Computed values

With HSE06 hybrid DFT, we obtain for YSi8O (space group R-3m) (temperature: 300) a largest principal value of the lattice thermal conductivity tensor at 300 K (HSE06, phonon BTE) of 39.58 W/mK, a mean lattice contribution to the thermal conductivity at 300 K with all elements monoisotopic (Boltzmann equation, HSE06) of 32.10 W/mK, a 4-phonon scattering normalised by total scattering for heat-transporting modes at 300 K (phonon Boltzmann equation, HSE06 hybrid DFT) of 5.1 %, a HSE06 BTE mean free path Λ_50 at 50% thermal conductivity accumulation at 300 K of 68.5 nm, a κ_ph(300 K) along a from HSE06 Boltzmann transport calculations of 39.58 W/mK and a phononic thermal conductivity κ_ph parallel to the crystallographic b axis at 300 K from the BTE at the HSE06 level of 39.58 W/mK.
With HSE06 hybrid DFT, we obtain for Zn2SeO3F2 (space group Pnma) a largest principal value of the lattice thermal conductivity tensor at 300 K (HSE06, phonon BTE) of 3.46 W/mK.
Calculations on ZnS (space group P42/mnm) (temperature: 300) with HSE06 hybrid DFT yield a largest principal value of the lattice thermal conductivity tensor at 300 K (HSE06, phonon BTE) of 21.45 W/mK, a mean lattice contribution to the thermal conductivity at 300 K with all elements monoisotopic (Boltzmann equation, HSE06) of 18.71 W/mK, a 4-phonon scattering normalised by total scattering for heat-transporting modes at 300 K (phonon Boltzmann equation, HSE06 hybrid DFT) of 17.0 %, a HSE06 BTE mean free path Λ_50 at 50% thermal conductivity accumulation at 300 K of 254.2 nm, a κ_ph(300 K) along a from HSE06 Boltzmann transport calculations of 16.07 W/mK and a phononic thermal conductivity κ_ph parallel to the crystallographic b axis at 300 K from the BTE at the HSE06 level of 16.07 W/mK. Measurements on ZnS (wurtzite, P63mc) find a thermal conductivity of 27 W/(m K) (in the basal plane).
Calculations on monoclinic GaAlO3 (space group C2/m) with HSE06 hybrid DFT yield a largest principal value of the lattice thermal conductivity tensor at 300 K (HSE06, phonon BTE) of 35.21 W/mK.
Calculations on AlZnON (space group Pna2_1) with HSE06 hybrid DFT yield a largest principal value of the lattice thermal conductivity tensor at 300 K (HSE06, phonon BTE) of 19.76 W/mK.
With HSE06 hybrid DFT, we obtain for NiAs-type MgTe (space group P63/mmc) (temperature: 300) a largest principal value of the lattice thermal conductivity tensor at 300 K (HSE06, phonon BTE) of 3.28 W/mK, a mean lattice contribution to the thermal conductivity at 300 K with all elements monoisotopic (Boltzmann equation, HSE06) of 2.57 W/mK, a 4-phonon scattering normalised by total scattering for heat-transporting modes at 300 K (phonon Boltzmann equation, HSE06 hybrid DFT) of 8.6 %, a HSE06 BTE mean free path Λ_50 at 50% thermal conductivity accumulation at 300 K of 11.9 nm, a κ_ph(300 K) along a from HSE06 Boltzmann transport calculations of 2.17 W/mK and a phononic thermal conductivity κ_ph parallel to the crystallographic b axis at 300 K from the BTE at the HSE06 level of 2.17 W/mK.
With HSE06+D3, we obtain for Al2TeS4 (space group I4/m) (temperature: 300) a largest principal value of the lattice thermal conductivity tensor at 300 K (HSE06, phonon BTE) of 9.06 W/mK, a mean lattice contribution to the thermal conductivity at 300 K with all elements monoisotopic (Boltzmann equation, HSE06) of 7.28 W/mK, a 4-phonon scattering normalised by total scattering for heat-transporting modes at 300 K (phonon Boltzmann equation, HSE06 hybrid DFT) of 6.2 %, a HSE06 BTE mean free path Λ_50 at 50% thermal conductivity accumulation at 300 K of 64.0 nm, a κ_ph(300 K) along a from HSE06 Boltzmann transport calculations of 6.19 W/mK and a phononic thermal conductivity κ_ph parallel to the crystallographic b axis at 300 K from the BTE at the HSE06 level of 6.19 W/mK.
Calculations on V2Mg4O9 (space group P-3c1) with HSE06 hybrid DFT yield a largest principal value of the lattice thermal conductivity tensor at 300 K (HSE06, phonon BTE) of 5.36 W/mK.